formula; symmetry; method; calculated band gap [eV]
Ba3InS4Cl; I4/mcm; hybrid DFT (HSE06); 3.86
NaCuSe; P4/nmm; hybrid DFT (HSE06); 1.22
Li6UO6; R-3m; hybrid DFT (HSE06); 4.06
Li3ZrCl7; Cm; hybrid DFT (HSE06); 4.61
K2TlNpSe4; P2/m; hybrid DFT (HSE06); 0.00
Rb2K3IrO6; C2/m; hybrid DFT (HSE06); 1.34
Bi3Sb; Pmm2; r²SCAN+rVV10; 0.00
CaIr(BO3)2; R-3; hybrid DFT (HSE06); 1.79
PbTiO3; P21/c; hybrid DFT (HSE06); 3.14
Ca2Mn2N3; C2/m; DFT (r2SCAN); 0.00
LiMnO4·3H2O; P63mc; hybrid DFT (HSE06); 3.46
FrGaP; Immm; r²SCAN+rVV10; 0.00